DFT results

AuGeAs2 (#12) ((100) in-plane biaxial strain of +1%) was studied in MACE-MPA-0 (machine-learned potential) (remark: without LO-TO splitting), where its ω_max(Γ) equals 216 cm^-1.
Within SevenNet-l3i5 (machine-learned potential), LaIn2BiTe4 (P2/m) (+1.2% biaxial strain in the (001) plane) is found to have a wavenumber of the lowest-lying optical phonon at the Brillouin zone centre (negative if imaginary) of 24.89 cm^-1.
Hg2Zn4Se2TeS3 (#5) was studied in SevenNet-0 (machine-learned potential), where its wavenumber of the lowest-lying optical phonon at the Brillouin zone centre (negative if imaginary) equals 23.67 cm^-1.
SrCaI4 (P2/m) (-2% biaxial strain in the (100) plane) was studied in rev-vdW-DF2, where its ΔE vs. the undeformed cell equals 3.356 meV per atom and its average in-plane normal stress (+ tensile, − compressive) equals -0.646 GPa.
Within HSE06, LiCaBO3 (P-1) is found to have a computed E_gap of 6.49 eV.
AuMo (#59) (fixed TaAu cell) was studied in LDA, where its electronic density of states near the Fermi level (within about 0.2 eV) equals 0.819 states/eV per atom.
AuRb2As (#63) (fixed Cs2AuAs cell) was studied in HSE06, where its computed E_gap equals 1.23 eV.
Within LDA, SnTaZrS6 (#156) is found to have a volume of 20.2 Å³/atom.
VMg3O4 (#65) was studied in MS2 (remark: not the ground state), where its maximum local spin moment equals 2.606 μB.
Within HSE06, PbBaBO3Br (#143) is found to have a computed E_gap of 5.19 eV.
ordered Sn0.5Ge0.5O (#99) was studied in r²SCAN+rVV10 (remark: doubtful: the cell and its end members may not have kept one structure), where its mixing enthalpy with respect to P4/nmm SnO and P4/nmm GeO equals 18.02 meV per atom.
Within r2SCAN, Al2B4N3P3 (C222) (remark: without LO-TO splitting) is found to have an ω_max(Γ) of 899 cm^-1.
Ta3HfN4 (#47) was studied in PBEsol, where its electronic density of states near the Fermi level (within about 0.2 eV) equals 0.388 states/eV per atom.
Within r2SCAN, AgCuHgSnTe4 (I-4) (at 2 GPa) (remark: without LO-TO splitting) is found to have an ω_max(Γ) of 192 cm^-1.
Cu2CdGeSeSTe2 (Cm) was studied in LDA, where its electronic density of states near the Fermi level (within about 0.4 eV) equals 0.148 states/eV per atom.
Within PBEsol, BeCdSeTe (#156) is found to have a computed smallest direct gap of 0.403 eV.